First-principles data

1. Nb2MnPd (P4/mmm), (110) surface, 8.1 Å film: LDA work function 4.52 eV
2. BaYAg2 (P4/mmm), (110) surface plane, 10.6 Å film: r2SCAN work function 2.65 eV
3. ordered Zr0.5Ti0.5SeTe (Pm), sheet, 1 layer: rVV10 work function 5.14 eV
4. Ti2VMoC4 (R3m), (11-20) surface plane, 7.5 Å film: r2SCAN work function 3.96 eV
5. NiAgCu2 (I4/mmm), (100) surface plane, 3.7 Å film: r2SCAN (remark: doubtful) work function 4.48 eV
6. SrLa2Cu6, (10-10) film, about 13 Å thick ({11-20} on the underlying hexagonal axes), with Ag for the outermost Cu: WC work function 3.35 eV
7. RhCoP (P4/nmm), (100) surface, 3.5 Å film: r2SCAN work function 4.76 eV
8. Hf3RuPd2 (P4/mmm), (110) surface plane, 9.0 Å film: LDA work function 3.89 eV